Calculated properties

* SrMg2FeH8 (space group P-3m1), no spin: DFT-r2SCAN bulk modulus K 58 GPa